formula; symmetry; system; theory; dissolution energy of iron [eV]; heat of solution of iron at its solubility limit [eV]; relaxation volume of the Fe solute [Å3]
rhombohedral Mo3N2; R-3m, no. 166; Fe in dilute solid solution; r2SCAN; 0.75; 0.75; -2.8
orthorhombic Zr2HfN; Cmc21, no. 36; Fe in dilute solid solution; LDA; 1.03; 1.67; 8.7
tetragonal Hf4ScN4; I4/m, no. 87; Fe in dilute solid solution; PBEsol; 2.43; 2.94; -4.3
Ta5B6; Cmmm; dilute Fe solute; r2SCAN; 0.72; 0.86; -3.6